optB88-vdW//rev-vdW-DF2 gives the reaction N2H4* + F* → NH2NH* + HF* on Mo(110) precovered with 10.7 F per nm² (lateral cell area: 1.12 nm²) (remark: the same calculation in rev-vdW-DF2 missed its lab check on clean surfaces' barriers; the layer rearranges into a higher form than its reference, and a lower one may exist; the layer has a lower arrangement that the search missed) an activation barrier from reactants adsorbed at infinite separation of 1.33 eV.
RPBE//rev-vdW-DF2 gives the reaction of adsorbed acac with adsorbed O to give adsorbed CH3C(O)CHC(CH2)O and OH on Rh(111) (acac: acetylacetonate) an activation barrier from reactants adsorbed at infinite separation of 1.17 eV.
rev-vdW-DF2 gives the reaction Ru(PhEt)* + O* → Ru* + cyclo[C(CH2CH3)(O)CHCHCHCHCH]* on Ru(0001) (PhEt: ethylbenzene) (remark: this method missed its lab check; only an estimate, as no saddle converged) an activation barrier from reactants adsorbed at infinite separation of 2.02 eV.
r2SCAN+rVV10//rev-vdW-DF2 predicts that the elementary step BH3* + F* → BH2* + HF* on Ir(111) (remark: the same calculation in rev-vdW-DF2 missed its lab check) has an activation barrier from reactants adsorbed at infinite separation of 0.54 eV.